CaInSn<sub>2</sub> (P4/mmm) | r2SCAN meta-GGA | mean Bader charge (Ca) 1.32 e | mean Bader charge (In) -0.18 e | mean Bader charge (Sn) -0.57 e
NbNiZn (Pmma) | r2SCAN meta-GGA | mean Bader charge (Nb) 0.94 e | mean Bader charge (Ni) -0.66 e | mean Bader charge (Zn) -0.28 e
Mg<sub>2</sub>In<sub>5</sub> (I4/mmm) | r2SCAN meta-GGA | mean Bader charge (Mg) 1.48 e | mean Bader charge (In) -0.59 e
Sc<sub>5</sub>Co<sub>2</sub>Pt (I4/mcm) | r2SCAN meta-GGA | mean Bader charge (Sc) 1.42 e | mean Bader charge (Co) -1.96 e | mean Bader charge (Pt) -3.16 e